First-principles data

Within RPA@r²SCAN, NaLi3Sr2O4 (Cm) (remark: doubtful: it includes the strain energy of another functional's geometry) is found to have an enthalpy of mixing ΔH_mix from the P-3m1 end members Na2SrO2 and Li2SrO2 of 24.40 meV atom⁻¹. Within DFT-PBEsol, AgZnPO4 (I-4) (+1.6% equibiaxial strain in (001)) is found to have an εs of 7. Sn3S5Se (P31m) (+1.5% (0001) biaxial strain, out-of-plane dimension fixed) was studied in HSE06+D3(BJ) (remark: without LO-TO splitting), where its highest optical phonon frequency at Γ equals 335 1/cm. 15R-SiC (+1.6% (11-20) biaxial strain, out-of-plane dimension fixed) was studied in DFT-HSE06, where its theoretical band gap equals 2.7 eV. Experimentally, unstrained SiC (15R, R3m) has a band gap of 3.05 eV (indirect, exciton gap). InGaAs2O8 (P-1) was studied in DFT-PBEsol, where its harmonic average of the effective mass of holes over crystal directions equals 1.490 m₀, its G_VRH equals 104.0 GPa, its Young's modulus (Voigt–Reuss–Hill average) equals 264.4 GPa, its Poisson's ratio from the Hill-averaged bulk and shear moduli equals 0.272 and its speed of sound (longitudinal, polycrystalline) equals 7.286 km/s. LaZrBiO6 (lanthanum zirconium bismuth oxide) (P312) was studied in DFT-PBEsol, where its average electron effective mass equals 0.58 m₀. h-BN (P63/mmc) (started as P63/mmc) was studied in GW (G0W0@PBE), where its theoretical band gap equals 5.6 eV. In the lab, it shows a band gap of 5.8 eV (hexagonal, 298 K). Within DFT-r2SCAN, the Ni-Ga-Al compound Ni2GaAl (Fm-3m) is found to have a crystallographic density Dx of 7.541 g/cm^3, a ⟨dNN⟩ of 2.483 angstrom, an a of 5.735 angstrom and an average of the 8 shortest interatomic distances from the Ni site of 2.483 angstrom. the Li-Zr-Rh-Sn compound LiZrRhSn (F-43m) was studied in BEEF-vdW, where its incompressibility equals 122 GPa. Within DFT-PBEsol, AuGa (Pnma) is found to have a ΔHf of -0.3 eV per atom. Within DFT-HSE06, WTlOI2Br2 (C2/m) is found to have a DOS within ~0.4 eV of EF of 0.356 states/eV per atom. Ca4AsBiO (I4mm) (with the lattice vectors of Ca4AsSbO) was studied in DFT-r2SCAN, where its ⟨dNN⟩ equals 2.611 angstrom and its average of the 9 shortest interatomic distances from the Bi site equals 3.295 angstrom. Within DFT-PBEsol, scheelite YNbO4 is found to have an εs of 21. the Mg-Pt-In compound MgPt2In (I4/mmm) was studied in DFT-PBEsol, where its DOS within ~0.2 eV of EF equals 0.234 states/eV per atom, its Fermi velocity averaged over the Fermi surface equals 10.42 10⁵ m/s, its G_VRH equals 62.67 GPa, its Young's modulus (Voigt–Reuss–Hill average) equals 166.0 GPa, its elastic stiffness c11 equals 219.1 GPa and its elastic stiffness c12 equals 111.9 GPa. Within PET-MAD-S 1.6 (machine-learned potential), Ti2Ru3P2 (R3m) is found to have a softest optical mode frequency at q = 0 (negative if unstable) of 137.9 1/cm. SnSi7Ge2 (Cm) was studied in DFT-r2SCAN, where its average distance between Ge and its 4 nearest neighbours equals 2.414 angstrom and its average distance between Si and its 4 nearest neighbours equals 2.408 angstrom.